F7 Nb1 Xe1 [P2_1/c, no. 14]; r²SCAN+rVV10; energy gain upon hole self-trapping: 1.27 eV; hole polaron level above the VBM: 3.47 eV